Computed values

amorphous HfO2 film on amorphous SiO2, Si atom (bonded to 4 O at 1.59 to 1.67 Å; 2.2 Å from the defect's centre; 1.0 Å into the amorphous SiO2 from the interface) at interstitial H (charge +1; 0.1 Å into the amorphous SiO2 from the interface) in a stack by PBEsol ΔSCF on HSE06 geometries (remark: atoms' shifts narrowly missed their lab check; one small model of the interface; the frozen core made Si's shifts 12% too large in test molecules) -> Si 2p core-level shift (CLS) referenced to the same atom in the defect-free cell 0.96 eV, ΔE_B^initial(Si 2p) vs. the same atom without the defect 0.90 eV, core-hole screening contribution to the Si 2p shift with respect to the same atom in the absence of the defect 0.06 eV
nitrided SiO2 on the polar faces of 4H-SiC, Si atom (bonded to 1 H at 1.71 Å and 3 C at 1.83 to 1.85 Å; bonded to the added H; 0.9 Å into the 4H-SiC from the interface at the Si face (0001) of 4H-SiC) at an O vacancy with added H (charge +1; 0.8 Å into the amorphous SiO2 from the interface at the Si face (0001) of 4H-SiC) in a stack by HSE06 ΔSCF (remark: atoms' shifts narrowly missed their lab check; one small model of the interface; a lower structure may be missing; the frozen core made Si's shifts 12% too large in test molecules) -> ΔBE(Si 2p) vs. the interior average of defect-free 4H-SiC 1.26 eV
rhombohedral LaAlO3, Hf replacing Al next to Si replacing Al, charge +2, atom: Si with 6 O at 1.78 to 1.82 Å, part of the defect by HSE06 ΔSCF on r²SCAN geometries (remark: such values missed their lab check; the frozen core may make Si's shifts 10 to 20% too large) -> Si 2p core-level binding energy shift relative to substitutional Si on the Al site in charge state +1 0.08 eV
HfZrO4 [Pc], Mg on Hf's site next to Si on Hf's site, polar orthorhombic phase, Hf and Zr in alternate (001) planes, charge -2, atom: Si with 4 O at 1.60 to 1.69 Å and 1 Zr at 2.92 Å, part of the defect by HSE06 ΔSCF on r²SCAN geometries (remark: such values missed their lab check; the frozen core may make Si's shifts 10 to 20% too large) -> Si 2p core-level binding energy shift relative to substitutional Si on the Hf site in charge state 0 -0.58 eV
Al2O3 on Si(001), Si atom (bonded to 4 Si at 2.35 to 2.37 Å; 4.1 Å from the defect's centre; 8.6 Å into the Si from the interface) at interstitial H (charge +1; 7.8 Å into the Si from the interface) in a stack by HSE06 ΔSCF (remark: atoms' shifts narrowly missed their lab check; one small model of the interface; the frozen core made Si's shifts 12% too large in test molecules) -> Si 2p core-level shift relative to the mean binding energy inside defect-free Si 0.42 eV
amorphous SiO2 layer contacted on both sides by Pt(111), Si atom (bonded to 4 O at 1.61 to 1.62 Å; 4.3 Å into the amorphous SiO2 from the electrode's outer plane) in a stack by r²SCAN ΔSCF (remark: atoms' shifts narrowly missed their lab check; one small model of the interface; the stack has a lower, rebuilt form; the shift's zero is unsure by a few tenths of an eV; the frozen core made Si's shifts 12% too large in test molecules) -> Si 2p XPS chemical shift referenced to the average binding energy of amorphous SiO2 sites 3 to 5.5 Å from the metal 0.35 eV
Si(001) with an overlayer of Si4O5N2, Si atom (bonded to 3 Si at 2.37 to 2.44 Å; 3.2 Å from the defect's centre; 0.8 Å into the Si from the interface) at an O vacancy with added H (charge -1; 2.1 Å into the amorphous Si4O5N2 from the interface) in a stack by r²SCAN ΔSCF on HSE06 geometries (remark: atoms' shifts narrowly missed their lab check; one small model of the interface; the frozen core made Si's shifts 12% too large in test molecules) -> Si 2p core-level shift relative to the mean binding energy inside defect-free Si -1.33 eV
amorphous Hf0.5Zr0.5O2 film on amorphous SiO2, Si atom (bonded to 3 O at 1.60 to 1.65 Å and 1 Si at 2.58 Å; 1.4 Å from the defect's centre; 3.4 Å into the amorphous SiO2 from the interface) at an O vacancy (charge 0; 3.1 Å into the amorphous SiO2 from the interface) in a stack by r²SCAN ΔSCF on HSE06 geometries (remark: atoms' shifts narrowly missed their lab check; one small model of the interface; the frozen core made Si's shifts 12% too large in test molecules) -> ΔBE(Si 2p) vs. the interior mean of defect-free amorphous SiO2 -0.45 eV
HfO2/SiO2 bilayer on (001)-oriented Si0.75Ge0.25 epitaxially strained to the Si lattice, Si atom (bonded to 1 Cl at 2.07 Å, 2 Si at 2.36 to 2.43 Å and 1 Ge at 2.41 Å; bonded to the added Cl; 0.5 Å into the Si0.75Ge0.25 from the Si0.75Ge0.25/SiO2 interface at the channel's upper face) at a Si dangling bond (backed by two Si and one Ge) with added Cl (charge 0; 0.5 Å into the amorphous SiO2 from the Si0.75Ge0.25/SiO2 interface at the channel's upper face) in a stack by HSE06 ΔSCF (remark: atoms' shifts narrowly missed their lab check; one small model of the interface; the alloy is an ordered stand-in; the frozen core made Si's shifts 12% too large in test molecules) -> Si 2p core-level shift (CLS) referenced to the same atom in the defect-free cell 0.73 eV
GaAs, Si replacing Ga next to Zn replacing Ga, charge 0, atom: Si with 4 As at 2.37 to 2.40 Å, part of the defect by PBEsol ΔSCF on r²SCAN geometries (remark: such values missed their lab check; one k-point can split like atoms by about 0.3 eV; the frozen core may make Si's shifts 10 to 20% too large; less sure, as charge may have moved towards the hole) -> Si 2p core-level binding energy shift relative to substitutional Si on the Ga site in charge state +1 -0.26 eV
amorphous SiO2 film on amorphous InGaZnO4, Si atom (bonded to 4 O at 1.58 to 1.63 Å; 3.0 Å from the defect's centre; 2.9 Å into the amorphous SiO2 from the interface) at an O vacancy with added F (charge +1; 5.7 Å into the amorphous SiO2 from the interface) in a stack by PBEsol ΔSCF on HSE06 geometries (remark: atoms' shifts narrowly missed their lab check; one small model of the interface; the frozen core made Si's shifts 12% too large in test molecules) -> Si 2p core-level shift (CLS) referenced to the same atom in the defect-free cell 0.21 eV, ΔE_B^initial(Si 2p) vs. the same atom without the defect 0.24 eV, core-hole screening contribution to the Si 2p shift with respect to the same atom in the absence of the defect -0.03 eV
La-incorporated HfO2/SiO2 on Si(001), Si atom (bonded to 1 F at 1.60 Å, 1 O at 1.64 Å and 2 Si at 2.33 Å; bonded to the added F; 0.6 Å into the Si from the Si/SiO2 interface at the channel's upper face) at a Si dangling bond (backed by two Si and one O) with added F (charge 0; 0.1 Å into the amorphous SiO2 from the Si/SiO2 interface at the channel's upper face) in a stack by r²SCAN ΔSCF on HSE06 geometries (remark: atoms' shifts narrowly missed their lab check; one small model of the interface; the frozen core made Si's shifts 12% too large in test molecules) -> Si 2p core-level shift (CLS) referenced to the same atom in the defect-free cell 0.85 eV
SiO2-covered Si(001) (model #2), Si atom (bonded to 2 O at 1.61 to 1.62 Å, 1 Cl at 2.04 Å and 1 Si at 2.36 Å; bonded to the added Cl; 0.8 Å into the Si from the interface) at a regular Si-Si bond with added Cl (charge 0; spin moment 1 μB; 1.0 Å into the Si from the interface) in a stack by PBEsol ΔSCF on HSE06 geometries (remark: atoms' shifts narrowly missed their lab check; one small model of the interface; the mean of any spin-split line; the named bond stays whole, and another breaks; the frozen core made Si's shifts 12% too large in test molecules) -> Si 2p core-level shift relative to the mean binding energy inside defect-free Si 2.19 eV
strained Si pseudomorphic on Si0.75Ge0.25(001), Si atom (bonded to 3 Si at 2.36 Å and 1 Ge at 2.40 Å; 4.1 Å from the defect's centre; 7.6 Å into the Si0.75Ge0.25 from the interface) at interstitial H (charge +1; 8.2 Å into the Si0.75Ge0.25 from the interface) in a stack by r²SCAN ΔSCF on HSE06 geometries (remark: atoms' shifts narrowly missed their lab check; one small model of the interface; the frozen core made Si's shifts 12% too large in test molecules) -> Si 2p core-level shift (CLS) from the mean binding energy inside the Si0.75Ge0.25 in the absence of the defect 0.28 eV
SiO2 with an underlying Si3N4 layer, Si atom (bonded to 3 O at 1.60 to 1.62 Å and 1 N at 1.69 Å; 4.2 Å from the defect's centre; 0.4 Å into the amorphous SiO2 from the interface) at interstitial O (charge 0; 0.5 Å into the amorphous Si3N4 from the interface) in a stack by PBEsol ΔSCF on HSE06 geometries (remark: atoms' shifts narrowly missed their lab check; one small model of the interface; the frozen core made Si's shifts 12% too large in test molecules) -> Si 2p core-level shift (CLS) referenced to the same atom in the defect-free cell -0.02 eV, ΔE_B^initial(Si 2p) vs. the same atom without the defect -0.02 eV, core-hole screening contribution to the Si 2p shift with respect to the same atom in the absence of the defect 0.00 eV
Si3N4 on the polar faces of Al0.25Ga0.75N, Si atom (bonded to 4 N at 1.68 to 1.88 Å; 2.4 Å from the defect's centre; 4.4 Å into the amorphous Si3N4 from the interface at the N face (000-1) of Al0.25Ga0.75N) at an N vacancy (charge +3; 5.3 Å into the amorphous Si3N4 from the interface at the N face (000-1) of Al0.25Ga0.75N) in a stack by HSE06 ΔSCF (remark: atoms' shifts narrowly missed their lab check; one small model of the interface; includes a wider rearrangement of the stack; atoms move off their sites; the frozen core made Si's shifts 12% too large in test molecules) -> Si 2p core-level shift (CLS) referenced to the same atom in the defect-free cell 1.17 eV
pseudomorphic Si0.5Ge0.5 on Si(001), Si atom (bonded to 3 Si at 2.35 to 2.49 Å; 2.1 Å from the defect's centre; 0.6 Å into the Si from the interface) at a Si vacancy (charge 0; 2.0 Å into the Si from the interface) in a stack by PBEsol ΔSCF on HSE06 geometries (remark: atoms' shifts narrowly missed their lab check; one small model of the interface; the frozen core made Si's shifts 12% too large in test molecules; includes this model's interface dipole) -> Si 2p core-level shift (CLS) from the mean binding energy inside the Si0.5Ge0.5 in the absence of the defect -0.22 eV, Si 2p core-level shift in the initial-state approximation, relative to the average for atoms inside the Si0.5Ge0.5 in the absence of the defect 0.26 eV, core-hole relaxation part of the Si 2p chemical shift with respect to the mean line inside the defect-free Si0.5Ge0.5 -0.48 eV
non-crystalline SiO2 on top of a single MoS2 monolayer, Si atom (bonded to 3 O at 1.62 to 1.66 Å and 1 Si at 2.35 Å; 1.6 Å from the defect's centre; 3.1 Å into the amorphous SiO2 from the interface) at an O vacancy (charge 0; 1.8 Å into the amorphous SiO2 from the interface) in a stack by r²SCAN ΔSCF on HSE06+D3(BJ) geometries (remark: atoms' shifts narrowly missed their lab check; one small model of the interface; the frozen core made Si's shifts 12% too large in test molecules) -> ΔBE(Si 2p) vs. the interior mean of defect-free amorphous SiO2 -0.89 eV
amorphous Al2O3 film on amorphous SiO2, Si atom (bonded to 3 O at 1.63 to 1.67 Å and 1 Si at 2.37 Å; 1.4 Å from the defect's centre; 2.5 Å into the amorphous SiO2 from the interface) at an O vacancy (charge 0; 3.1 Å into the amorphous SiO2 from the interface) in a stack by HSE06 ΔSCF (remark: atoms' shifts narrowly missed their lab check; one small model of the interface; the frozen core made Si's shifts 12% too large in test molecules) -> Si 2p core-level shift (CLS) referenced to the same atom in the defect-free cell -0.64 eV
zircon (ZrSiO4), La replacing Zr next to the H interstitial, charge 0, atom: Si with 4 O at 1.58 to 1.70 Å, 2.2 Å from the defect by PBEsol ΔSCF on r²SCAN geometries (remark: such values missed their lab check; the frozen core may make Si's shifts 10 to 20% too large) -> E_B(Si 2p) − E_B(Si 2p, perfect crystal) 0.41 eV
4H-SiC [P63mc, no. 186], B replacing C next to Cl replacing C, 4H polytype, charge +2, on the C site with 4 Si at 1.88 to 1.90 Å and the C site with 4 Si at 1.89 Å, atom: Si with 2 C at 1.83 Å, 1 B at 1.85 Å and 1 Cl at 2.33 Å, 1.8 Å from the defect by PBEsol ΔSCF on r²SCAN geometries (remark: such values missed their lab check; the frozen core may make Si's shifts 10 to 20% too large) -> Si 2p core-level shift relative to the same site in the perfect crystal 0.69 eV, Si 2p BE shift referenced to the mean over Si sites in the pristine host 0.67 eV
c-BN, Si replacing B next to Si replacing B, charge 0, atom: Si with 4 N at 1.71 to 1.81 Å and 1 Si at 2.18 Å, part of the defect by PBEsol ΔSCF on r²SCAN geometries (remark: such values missed their lab check; the frozen core may make Si's shifts 10 to 20% too large) -> Si 2p core-level binding energy shift relative to substitutional Si on the B site in charge state +1 -2.23 eV
Ge, substitutional In next to substitutional Si, at the measured lattice, charge -1, atom: Si with 3 Ge at 2.39 Å and 1 In at 2.52 Å, part of the defect by HSE06 ΔSCF on r²SCAN geometries (remark: such values missed their lab check; one k-point can split like atoms by about 0.3 eV; the frozen core may make Si's shifts 10 to 20% too large) -> Si 2p core-level binding energy shift relative to substitutional Si on the Ge site in charge state 0 -0.70 eV
Si, substitutional Se next to the Ni interstitial, charge 0, atom: Si with 3 Si at 2.33 to 2.35 Å and 1 Se at 2.48 Å, 2.5 Å from the defect by HSE06 ΔSCF on r²SCAN geometries (remark: such values missed their lab check; one k-point can split like atoms by about 0.3 eV; the frozen core may make Si's shifts 10 to 20% too large) -> E_B(Si 2p) − E_B(Si 2p, perfect crystal) 0.26 eV
amorphous SiO2 layer on beta-Ga2O3(-201), Si atom (bonded to 4 O at 1.61 to 1.73 Å; 2.9 Å from the defect's centre; 0.3 Å into the amorphous SiO2 from the interface) at an O vacancy (charge +2; 1.3 Å into the amorphous SiO2 from the interface) in a stack by HSE06 ΔSCF (remark: atoms' shifts narrowly missed their lab check; one small model of the interface; includes a wider rearrangement of the stack; atoms move off their sites; the frozen core made Si's shifts 12% too large in test molecules) -> ΔBE(Si 2p) vs. the interior mean of defect-free amorphous SiO2 0.93 eV
Si2N2O on Si(001), Si atom (bonded to 2 N at 1.74 to 1.76 Å and 2 Si at 2.29 to 2.43 Å; 1.0 Å from the defect's centre; 2.6 Å into the amorphous Si2N2O from the interface) at an N vacancy (charge -1; 3.2 Å into the amorphous Si2N2O from the interface) in a stack by PBEsol ΔSCF on HSE06 geometries (remark: atoms' shifts narrowly missed their lab check; one small model of the interface; the frozen core made Si's shifts 12% too large in test molecules) -> Si 2p core-level shift (CLS) referenced to the same atom in the defect-free cell -1.25 eV, ΔE_B^initial(Si 2p) vs. the same atom without the defect -0.94 eV, core-hole screening contribution to the Si 2p shift with respect to the same atom in the absence of the defect -0.31 eV
A-type La2O3, N replacing O next to Si replacing La, charge 0, on the O site with 4 La at 2.37 to 2.45 Å, atom: Si with 3 O at 1.68 to 1.71 Å, 1 N at 1.71 Å and 1 La at 3.19 Å, part of the defect by r²SCAN ΔSCF (remark: such values missed their lab check; the frozen core may make Si's shifts 10 to 20% too large) -> Si 2p core-level binding energy shift relative to substitutional Si on the La site in charge state +1 -0.75 eV, initial-state Si 2p binding-energy shift with respect to the Si_La defect with charge +1 -0.48 eV, final-state screening term in ΔE_B(Si 2p) relative to Si_La(q = +1) -0.27 eV
TiN(001)–amorphous SiO2–TiN(001) junction with O added at an areal density of 1.7 nm⁻², Si atom (bonded to 4 O at 1.58 to 1.69 Å; bonded to the added O; 2.8 Å into the amorphous SiO2 from the electrode's outer plane) at interstitial O (1.8 Å into the amorphous SiO2 from the electrode's outer plane) in a stack by LAK ΔSCF on r²SCAN geometries (remark: atoms' shifts narrowly missed their lab check; one small model of the interface; the frozen core made Si's shifts 12% too large in test molecules) -> Si 2p core-level shift (CLS) referenced to the same atom in the defect-free cell 0.16 eV
SiO2/Si0.75Ge0.25(110) stack with the Si0.75Ge0.25 coherently strained to silicon, Si atom (bonded to 1 P at 2.34 Å, 2 Si at 2.35 to 2.36 Å and 1 Ge at 2.45 Å; bonded to the added P; 0.8 Å into the Si0.75Ge0.25 from the interface) at a Si dangling bond (backed by two O and one Si) with P in place of the Si (charge 0; 1.5 Å into the amorphous SiO2 from the interface) in a stack by PBEsol ΔSCF on HSE06 geometries (remark: atoms' shifts narrowly missed their lab check; one small model of the interface; the frozen core made Si's shifts 12% too large in test molecules) -> Si 2p core-level shift (CLS) from the mean binding energy inside the Si0.75Ge0.25 in the absence of the defect -0.13 eV, Si 2p core-level shift in the initial-state approximation, relative to the average for atoms inside the Si0.75Ge0.25 in the absence of the defect -0.23 eV, core-hole relaxation part of the Si 2p chemical shift with respect to the mean line inside the defect-free Si0.75Ge0.25 0.10 eV
Hf0.5Zr0.5O2 on Si(001) with an interfacial SiO2 layer, Si atom (bonded to 3 O at 1.62 to 1.63 Å and 1 Si at 2.35 Å; 2.1 Å from the defect's centre; 0.8 Å into the amorphous SiO2 from the SiO2/Hf0.5Zr0.5O2 interface nearest the channel's lower face) at an O vacancy (charge 0; 0.8 Å into the amorphous SiO2 from the SiO2/Hf0.5Zr0.5O2 interface nearest the channel's lower face) in a stack by r²SCAN ΔSCF on HSE06 geometries (remark: atoms' shifts narrowly missed their lab check; one small model of the interface; atoms move off their sites; the frozen core made Si's shifts 12% too large in test molecules; includes this model's interface dipole) -> Si 2p core-level shift relative to the mean binding energy inside defect-free Si 2.54 eV
Si(001) with an overlayer of HfO2, Si atom (bonded to 1 O at 1.67 Å and 2 Si at 2.38 Å; 2.1 Å from the defect's centre; 1.9 Å into the Si from the interface) at a Si vacancy (charge 0; 0.4 Å into the Si from the interface) in a stack by HSE06 ΔSCF (remark: atoms' shifts narrowly missed their lab check; one small model of the interface; the frozen core made Si's shifts 12% too large in test molecules) -> Si 2p core-level shift relative to the mean binding energy inside defect-free Si 1.24 eV
Al2O3-covered 4H-SiC(0001), Si atom (bonded to 4 C at 1.86 to 1.91 Å; 3.6 Å from the defect's centre; 3.3 Å into the 4H-SiC from the interface at the Si face (0001) of 4H-SiC) at interstitial H (charge -1; 5.2 Å into the 4H-SiC from the interface at the Si face (0001) of 4H-SiC) in a stack by HSE06 ΔSCF (remark: atoms' shifts narrowly missed their lab check; one small model of the interface; the frozen core made Si's shifts 12% too large in test molecules) -> ΔBE(Si 2p) vs. the interior average of defect-free 4H-SiC -0.38 eV